Calculated properties

Compound	Symmetry	System	Theory	Remark	Result
CoSi2	Fm-3m	off-center O on the Co site	DFT (PBEsol)	not checked against measurements	formation energy relative to the most stable O site in the extreme Co-rich limit, where a native defect has zero formation energy 0.20 eV
Ru2Si	Pnma	off-center O on the Ru site, Ru 4c site with nearest-neighbor Si at 2.44 Å	DFT (r2SCAN)	not checked against measurements	formation energy relative to the most stable O site in the extreme Ru-rich limit, where a native defect has zero formation energy 0.78 eV; formation energy relative to the most stable O site in the extreme Si-rich limit, where a native defect has zero formation energy 0.19 eV; ΔE_f relative to the most stable O site (midpoint chemical potentials) 0.44 eV